| Formula | Functional | Quantum tunnelling correction factor at 100 °C from the Eckart model for the highest transition state | Quantum tunnelling correction factor at 200 °C from the Eckart model for the highest transition state | Quantum tunnelling correction factor at 300 °C from the Eckart model for the highest transition state | Quantum tunnelling correction factor at 400 °C from the Eckart model for the highest transition state |
|---|---|---|---|---|---|
| gas-phase addition of HCHO to OsO4 to form OsO2(HCOO)(OH) | ωB97M-V//ωB97X-D3(BJ) | 2.9 | 1.9 | 1.5 | 1.3 |
| silyl-transfer reaction CuCl + Si2Cl6 → Cu(SiCl3) + SiCl4 in the gas phase | ωB97M-V//ωB97X-D3(BJ) | 1 | 1 | 1 | 1 |